Calculated properties

1. the aqueous cleavage of the Hf-N bond of Hf(OH)3-NH2 (a cluster model of the oxidised surface of a nitride of Hf) by acid hydrolysis with H3O⁺, 3 further explicit waters, etchant at 1 mol/L, hydrolysis: ωB97M-V/SMD//B3LYP-D4 (remark: this method missed its lab check; includes the metal's uptake of water; the metal may hold too few waters) relative Gibbs energy of the pre-reactive complex (25 °C, separated reactants as zero) -147.3 kJ/mol, transition-state Gibbs energy with respect to the separated reactants (Hf–N scission, 25 °C) -94.9 kJ/mol, ΔG of the product complex vs. separated reactants (25 °C) -136.1 kJ/mol
2. the aqueous cleavage of the Si-O bond of Si(OH)3-OSi(OH)3 (a cluster model of SiO2) by H2PO4⁻, 3 further explicit waters, etchant at 1 mol/L, associative path: r2SCAN-D4/SMD//B3LYP-D4 (remark: this method missed its lab check) relative Gibbs energy of the pre-reactive complex (25 °C, separated reactants as zero) -20.6 kJ/mol, ΔG_TS1 relative to the sum of the isolated reactants (Si–O bond making, T = 25 °C) 36.4 kJ/mol, ΔG(separated reactants → intermediate adduct) at 25 °C 27.1 kJ/mol, ΔG‡ of the second TS (Si–O scission with H transfer, 25 °C) measured from the separated reactants 44.0 kJ/mol, ΔG of the product complex vs. separated reactants (25 °C) -14.3 kJ/mol
3. aqueous cleavage of the Sn-O bond of Sn(OH)3-OIn(OH)2(H2O) (a cluster model of an oxide of In, Ga, Zn or Sn, such as IGZO or ITO) by acid hydrolysis with H3O⁺, 3 further explicit waters, etchant at 1 mol/L: PBE0-D3(BJ)/SMD//B3LYP-D4 (remark: this method missed its lab check; includes the metal's uptake of water; the metal may hold too few waters; forms with a further bridge, which can be much lower, were left out) relative Gibbs energy of the pre-reactive complex (25 °C, separated reactants as zero) -96.3 kJ/mol, ΔG of the product complex vs. separated reactants (25 °C) -69.9 kJ/mol
4. aqueous-phase scission of the silicon–oxygen bond in Si(OH)2F-OSi(OH)3 (a molecular model for SiO2) by H3PO4, explicit solvation by 3 further H2O, 1 mol dm⁻³ etchant, by an associative mechanism: r2SCAN-D4/SMD//B3LYP-D4 (remark: this method missed its lab check) relative Gibbs energy of the pre-reactive complex (25 °C, separated reactants as zero) 0.3 kJ/mol, ΔG_TS1 relative to the sum of the isolated reactants (Si–O bond making, T = 25 °C) 26.9 kJ/mol, Gibbs free energy of the first intermediate (adduct) relative to the separated reactants at 25 °C 19.1 kJ/mol, ΔG of TS2 vs. separated reactants (H transfer, 25 °C) 40.4 kJ/mol, ΔG(separated reactants → adduct Int2) at 25 °C 39.8 kJ/mol, G(TS3, Si-O breaking) − ΣG(isolated reactants) at 25 °C 46.5 kJ/mol
5. aqueous-phase reaction Si(SiH3)F2-SiH3 + HF in the presence of HCl (Si–Si cleavage, Si cluster model), associative reaction path, 1 M etchant as a preformed complex, 3 added explicit waters: DLPNO-CCSD(T)/CBS//B3LYP-D4 plus ωB97M-V/SMD solvation (remark: this method missed its lab check) relative Gibbs energy of the pre-reactive complex (25 °C, separated reactants as zero) 23.9 kJ/mol, activation free energy ΔG‡ from the isolated reactants to TS1 at 25 °C (H transfer with formation of the Si-F bond) 48.1 kJ/mol, ΔG(separated reactants → intermediate adduct) at 25 °C 42.4 kJ/mol, ΔG(separated reactants → TS2) at 25 °C (H transfer with Si–Si bond breaking) 112.8 kJ/mol, ΔG of the product complex vs. separated reactants (25 °C) -102.8 kJ/mol
6. wet chemical oxidation of the Si-Si bond of Si(OH)3-SiH3 (Si cluster model) with aqueous H2O2, 1 further explicit water, etchant at 1 mol/L, multistep oxidation: DLPNO-CCSD(T)/CBS//B3LYP-D4 plus ωB97M-V/SMD solvation (remark: this method missed its lab check) relative Gibbs energy of the pre-reactive complex (25 °C, separated reactants as zero) 24.4 kJ/mol, ΔG_TS1 vs. isolated reactants (Si–O bond making plus 2 H transfers, T = 25 °C) 115.7 kJ/mol, ΔG(separated reactants → intermediate adduct) at 25 °C 58.5 kJ/mol, G(TS2) − G(separated reactants) for Si–O bond making, Si–Si and O–O bond breaking and H transfer at 25 °C 88.6 kJ/mol, ΔG of the product complex vs. separated reactants (25 °C) -541.3 kJ/mol
7. aqueous cleavage of the B-O bond of [B(OH)2F-OSiH3]⁻ (a cluster model of borosilicate glass) by H3PO4, explicit solvation by 3 extra waters, 1 molar etchant, dissociative channel: ωB97M-V/C-PCM//B3LYP-D4 (remark: this method missed its lab check) relative Gibbs energy of the pre-reactive complex (25 °C, separated reactants as zero) -9.3 kJ/mol, Gibbs energy of the first transition state relative to the separated reactants (B-O breaks and H transfer, 25 °C) 25.7 kJ/mol, G(intermediate) − G(separated reactants) at 25 °C (bond cleaved, no new bond in its place) -11.1 kJ/mol, ΔG‡(TS2) with respect to the separated reactants for B–O bond formation at 25 °C 13.3 kJ/mol, ΔG of the product complex vs. separated reactants (25 °C) -12.5 kJ/mol
8. hydrolytic cleavage of the silicon–nitrogen bond of the SiCN model compound Si(NH2)3-N(CH3)2 facilitated by aqueous H3PO4, explicit solvation by 3 further H2O, 1 mol dm⁻³ etchant, by an associative mechanism: r2SCAN-D4/SMD//B3LYP-D4 (remark: this method missed its lab check) relative Gibbs energy of the pre-reactive complex (25 °C, separated reactants as zero) -46.2 kJ/mol, activation free energy ΔG‡ from the isolated reactants to TS1 at 25 °C (H transfer with formation of the Si-O bond) -13.8 kJ/mol, Gibbs free energy of the first intermediate (adduct) relative to the separated reactants at 25 °C -97.8 kJ/mol, ΔG‡ of TS2 (2 H transfers) measured from the separated reactants at 25 °C -82.5 kJ/mol, ΔG(separated reactants → adduct Int2) at 25 °C -88.0 kJ/mol, free energy of the third transition state (Si–O bond forming, hydrogen transfer) with respect to the isolated reactants at 25 °C -42.7 kJ/mol